Calculated properties

We ran r²SCAN on a neutral Y monovacancy (site 3 of 3) in Y8S7 (space group #139) (supercell of 30 atoms) and found that its average nearest-neighbor outward relaxation at the defect site is -0.017 Å and its maximum displacement of a host atom from its unrelaxed position is 0.102 Å.
When a neutral Hf-on-Te antisite (next to 1 Hf and 2 Zr) in a sheet of HfZrS2Te2 (36-atom cell, from the pure elements) is calculated with HSE06 (remark: doubtful: it includes the strain energy of another functional's geometry), the defect formation enthalpy ΔHf is 4.64 eV.
We ran LDA on Al substituting for Si (site 10 of 10) in Sn2Si5 (space group P1) (1 in 20) and found that its DOS within ~0.4 eV of EF is 0.128 states/eV per atom.
When a Pb dopant on an In site in NaAg2InCl6 (space group #146) (substituted fraction x = 1/4) is calculated with DD-RSH-CAM, the calculated largest gap near EF is 3.443 eV and the max. atomic spin moment ms is 0.159 Bohr magnetons.
When In3GaTeSe2S (space group P2/m) is calculated with rev-vdW-DF2, the volume is 29.4 Å³ per atom.
We ran GGA-PBEsol on AgCu2Sn4 (space group #166) and found that its volume is 20.9 Å³ per atom.
When Ag substituting for Pt in TiMnPtAl (space group F-43m) (1 in 8) is calculated with r²SCAN, the unit-cell parameter a is 6.029 Å, the mean distance between the dopant and its 8 nearest neighbours is 2.632 Å and the lattice volume change on a per-atom basis is 0.730 %.
When Ni5Cu3Au (space group #44) is calculated with GGA-PBEsol, the net magnetic moment μ is 0.18 μB per atom.
We ran GGA-PBEsol on rhombohedral KO3I and found that its ω_max(Γ) of the simulation cell is 755.5 cm⁻¹.
When the (10-10) facet of Y2Fe3Al (space group #194) (13.4 Å slab) is calculated with r2SCAN+rVV10, the DOS within ~0.2 eV of EF is 0.989 states/eV per atom, the near-EF spin polarization is -30.81 % and the max. atomic spin moment ms is 2.794 Bohr magnetons.
When the (10-10) surface of VIr3 (space group P63/mmc) (9.4 Å film) is calculated with vdW-DF-cx, the vacuum work function is 5.33 eV.
We ran r²SCAN on a K dopant on a Zr site (6-fold site) in hexagonal ZrO (substituted fraction x = 1/18) and found that its unit-cell parameter a is 5.345 Å, its lattice constant c is 3.173 Å, its mean distance between the dopant and its 6 nearest neighbours is 2.414 Å and its lattice volume change on a per-atom basis is 1.677 %.
When MnNiF6 (space group R-3) is calculated with HISS, the net magnetic moment μ is 0.62 μB per atom. When it is measured, the saturation moment per atom is 0.569 μB (LiSbF6 type, 4.2 K, magnetization vs 1/H).
When In3Al2As3Sb2 (space group #44) is calculated with GGA-PBEsol (remark: doubtful: the gap is so narrow that the bands may be crossed or inverted), the calculated band gap is 0.14 eV.
We ran r2SCAN+rVV10 on a Ca dopant on a La site in perovskite LaInO3 (substituted fraction x = 1/8) and found that its substitution energy is 4.01 eV.
We ran HISS on F substituting for N (next to 2 Nb, 1 Ti and 3 W) in TiNbW2N4 (space group Amm2) (1 in 12) and found that its DOS within ~0.4 eV of EF is 0.177 states/eV per atom.